Calculated properties

At the LDA level, the zinc tin oxide Zn2SnO4 (I-42m, No. 121) shows an energy of formation of -1.6 eV per atom.